Crystal & Space group & Case & Theory & Mean Si–neighbor distance (4 nearest neighbors) [angstrom] \\
\hline
orthorhombic HfZrNi₂Si₂Ge₂ & Pmm2, No. 25 & 1/1 superlattice & r²SCAN & 2.459 \\